Computed values

DFT (r2SCAN) predicts that SmBS3 (Pna21) has a mean Bader effective charge Q_B of Sm of 2.00 e, a mean Bader effective charge Q_B of B of 1.78 e and a mean Bader effective charge Q_B of S of -1.26 e.
r²SCAN+rVV10 predicts that Sr6BiSb2P (P2_1/c) has a CBM effective mass of 0.21 m0.
r²SCAN+U predicts that Ba2MnSi2O7Cl (P4bm) has a calculated minimum vertical gap between the valence and conduction bands of 2.69 eV.
r²SCAN+rVV10 predicts that CdC12N2H10Br2 (P-1) has a C45 of 6.6 GPa, a C46 of 5.4 GPa and a C56 of -0.4 GPa.
DFT (r2SCAN) predicts that MgAgAu6 (P-6m2) has a C11 of 169 GPa, a C12 of 125 GPa, a C13 of 106 GPa, a C33 of 178 GPa and a C44 of 22.9 GPa.
r²SCAN+U gives SrMgCr(PO4)2 (P-1) a C24 of -14.1 GPa, a C25 of 5.1 GPa, a C26 of 12.7 GPa, a C34 of -3.2 GPa, a C35 of 17.6 GPa and a C36 of 5.0 GPa.
r²SCAN+rVV10 predicts that Rb4U3PuSe8 (R-3m) has an E_form of -1.68 eV/atom.
r²SCAN + SOC gives Hg2AsCl2 (C2/m) a valence-band spin splitting of 0.00 meV, a linear-in-k valence-band spin-splitting parameter of 0.00 eV Å, a conduction-band spin splitting Δ_c of 0.00 meV and a k-linear conduction-band spin-splitting coefficient of 0.00 eV Å.
DFT (r2SCAN) predicts that Ca3Tl2Pb (Cmmm) has a real part of the dielectric function at 633 nm of -11 and an optical dielectric constant (imaginary part, 633 nm) of 6.6.
r²SCAN+U predicts that Bi3MnO6 (Cmc2_1) has a calculated minimum vertical gap between the valence and conduction bands of 0.93 eV and a calculated E_g^SOC of 0.88 eV.
DFT (r2SCAN) predicts that Pd8Sn2Sb (C2/m) has an E_form of -0.45 eV/atom.
DFT (r2SCAN) predicts that Ca5InGa4 (P4/mmm) has an In 5s electron count per atom (filled states) of 1.5, a centroid of the occupied In 5s PDOS (E_F = 0) of -5.25 eV, an In 5p electron count per atom (filled states) of 2.7, a centroid of the occupied In 5p PDOS (E_F = 0) of -1.59 eV, a Ga 4s electron count per atom (filled states) of 1.6 and a centroid of the occupied Ga 4s PDOS (E_F = 0) of -5.87 eV.
DFT (r2SCAN) predicts that YRh2Pt (R-3m) has a N(E_F) of 0.45 per eV per atom.
DFT (r2SCAN) predicts that Pt3Zn2Al (Cmmm) has a bulk modulus B_0 of 199 GPa.
r²SCAN+rVV10 gives CsSrHgI5 (C2/c) a mean Bader effective charge Q_B of Cs of 0.84 e, a mean Bader effective charge Q_B of Sr of 1.54 e, a mean Bader effective charge Q_B of Hg of 0.47 e and a mean Bader effective charge Q_B of I of -0.57 e.
DFT (r2SCAN) gives Zr5Ru4Zn (P4/mmm) (remark: metallic, and in good metals electrons carry most of the heat) a bulk-to-shear modulus ratio of 2.11, a P-wave velocity V_P of 5.64 km s⁻¹, a transverse acoustic velocity of 3.04 km s⁻¹, an average sound velocity of 3.40 km s⁻¹, a characteristic Debye temperature Θ of 389 K and a glass limit of κ_lat of 0.97 W/m·K.
r²SCAN+rVV10 predicts that Y8IrS3 (P6_3mc) has a minimum Y–Ir interatomic distance of 2.70 Å and a minimum Y–S interatomic distance of 2.73 Å.
hybrid DFT (HSE06) predicts that Y2SnTe (I4_1/amd) has a calculated E_g of 0.00 eV.
r²SCAN+rVV10 predicts that TlHBr (Immm) has a hole effective mass along a of 0.44 m0, a hole eff. mass (b direction) of 0.56 m0 and a hole effective mass along [001] of 23 m0.
DFT (r2SCAN) predicts that AgAuSe (C2/m) has a mean Bader effective charge Q_B of Ag of 0.32 e, a mean Bader effective charge Q_B of Au of -0.04 e and a mean Bader effective charge Q_B of Se of -0.28 e.
r²SCAN+U gives BaNbV2O8 (P-3m1) a minimum V–O interatomic distance of 1.65 Å, a minimum Nb–O interatomic distance of 1.99 Å and a minimum Ba–O interatomic distance of 2.85 Å.
DFT (r2SCAN) gives ZrMn6Ge5Sb (P-6m2) a slope of ln(magnetic moment) vs. ln(volume) of 1.20 and an inverse volume compressibility of 126 GPa.
DFT (r2SCAN) predicts that LaAg2Zn3 (P6/mmm) (remark: metallic, and in good metals electrons carry most of the heat) has a carrier thermal conductivity at 300 K according to the Wiedemann–Franz law of 30 W/m·K, a bulk-to-shear modulus ratio of 2.29, a P-wave velocity V_P of 4.11 km s⁻¹, a transverse acoustic velocity of 2.16 km s⁻¹, an average sound velocity of 2.41 km s⁻¹, a characteristic Debye temperature Θ of 268 K and a glass limit of κ_lat of 0.65 W/m·K.
DFT (r2SCAN) predicts that CaAg10Al2 (Fmmm) has a volume-normalized absorption cross section of a small nanosphere in water (400–700 nm) of 21 μm²/μm³ and a volume-normalized absorption cross section of a small nanosphere in water (700–1350 nm) of 2.5 μm²/μm³.
DFT (r2SCAN) predicts that Y3NiRh2 (P4/mmm) has an imaginary part of the interband dielectric function at 0.5 eV of 77, an imaginary part of the interband dielectric function at 0.75 eV of 47, an imaginary part of the interband dielectric function at 1 eV of 28, an imaginary part of the interband dielectric function at 1.25 eV of 18, an imaginary part of the interband dielectric function at 1.5 eV of 13 and an imaginary part of the interband dielectric function at 2 eV of 8.8.
r²SCAN+rVV10 gives MnH2S2 (C2/m) a mean Bader effective charge Q_B of Mn of 1.34 e, a mean Bader effective charge Q_B of H of 0.00 e and a mean Bader effective charge Q_B of S of -0.67 e.
r²SCAN+U shifted to the HSE06 gap gives MgNiCo3O8 (R-3m) a n(E ⊥ c) at 589 nm of 3.98 and a n_c(589 nm) of 2.47.
DFT (r2SCAN) gives YInGaSn (Pmmm) a Sn 5p PDOS at E_F (states/eV/Sn atom) of 0.29.
hybrid DFT (HSE06) predicts that BiAs3S6 (P21/m) has a calculated E_g of 1.41 eV.
r²SCAN+rVV10 gives PS2 (P2_1) an n-type DOS effective mass of 1.3 m0, an effective density of states for electrons at T = 300 K of 3.7e+19 cm^-3, an energy distance from the lowest conduction band to the next of 0.22 eV, a hole mass of 1.4 m0, a valence band DOS mass of 2.1 m0 and an effective density of states in the valence band at 300 K of 7.5e+19 cm^-3.
hybrid DFT (HSE06) predicts that ThRu2SiC (Cmcm) has a calculated E_g of 0.00 eV.
DFT (r2SCAN) predicts that Ti3Co (Pnma) has a N(E_F) of 1.02 per eV per atom.